Calculated properties

| Compound | Symmetry | Functional | Remark | Formation energy [eV per atom] |
|---|---|---|---|---|
| Hg1 Ni1 Si2 Y1 | I-4m2, tetragonal | MACE-MPA-0 (machine-learned potential) | - | -0.38 |
| RbAgF2 | R-3m | BEEF-vdW | - | -2.00 |
| As1 Au2 Ca2 Sb1 | P3m1, trigonal | r²SCAN | - | -0.94 |
| H1 Na3 O4 Se1 | P-43m, cubic | r²SCAN | - | -1.20 |
| indium tantalate (InTaO4) | Cmmm, orthorhombic | LDA | - | -2.66 |
| Cd1 Hg1 Se3 Te1 Zn2 | Cm, monoclinic | LAK | doubtful: it includes the strain energy of another functional's geometry | -0.56 |
| Al4 Ba1 Pd2 Sr1 | Amm2, orthorhombic | PET-OMAD-S (machine-learned potential) | - | -0.60 |
| RbNaZn2Sb2 | P-3m1 | GAM | - | -0.18 |
| C15 TaCo2 | Fd-3m, cubic | HSE | doubtful | -0.06 |
| Cd5 S1 Te4 | Imm2, orthorhombic | PBEsol+D3 | doubtful: it includes the strain energy of another functional's geometry | -0.34 |
| As4 Mg1 O8 | P-1, triclinic | MACE-MPA-0 (machine-learned potential) | - | -1.43 |
| Hg1 Te4 Zn3 | R3m, rhombohedral | r²SCAN | - | -0.46 |
| Al3 B1 In1 P5 | R3m, rhombohedral | r2SCAN+SOC | doubtful: it includes the strain energy of another functional's geometry | -0.40 |
| La2CuAgGe2 | P-6m2 | MS-B86bl | doubtful: it includes the strain energy of another functional's geometry | -0.68 |
| Ag1 Ni1 Sc2 | P4/mmm, tetragonal | rSCAN | - | -0.38 |
| Re1 Sb4 V1 | Cm, monoclinic | AM05 | - | 0.11 |
| As4 In5 Sb1 | I-4, tetragonal | GGA-PBEsol | - | -0.16 |
| In2 Li2 Se3 Te1 | C2, monoclinic | r2SCAN+D3(BJ)-ATM | - | -0.97 |
| Cu1 Pt3 | P4/mmm, tetragonal | GGA-PBEsol | - | -0.06 |
| Co1 Fe1 Ga1 Hf1 | F-43m, cubic | revTPSS | - | -0.47 |
| Sr2Mg2Ag2Si3Ge | C2 | GGA-PBEsol | - | -0.41 |
| Cd1 F6 Rb1 Sb1 | P312, trigonal | r2SCAN+D3(BJ)-ATM | doubtful: it includes the strain energy of another functional's geometry | -2.52 |
| Nb1 V2 Zn3 | C2/m, monoclinic | HSE | - | -0.03 |
| Co1 Lu1 Si1 | P4/nmm, tetragonal | HSE | - | -0.65 |
| Ag1 Cu1 Sr2 | R3m, rhombohedral | r²SCAN | - | -0.14 |
| C3 Si2 Zr1 | I-4m2, tetragonal | PET-OMAD-S (machine-learned potential) | - | -0.03 |
| Hf1 N3 W2 | R32, rhombohedral | r²SCAN | - | -0.80 |
| C4 Hf2 Sn1 Ti1 | P3m1, trigonal | r²SCAN | - | -0.20 |
| Al4N2PAs | P3m1 | WC | doubtful: it includes the strain energy of another functional's geometry | -0.63 |
| Ga2AlBP4 | P3m1 | vdW-DF3-opt1 | - | -0.27 |
| Cs1 H1 Pd2 | Fd-3m, cubic | optB88-vdW | - | -0.31 |
| Au1 Pt1 Sr1 Zn1 | R3m, rhombohedral | HSE | - | -0.67 |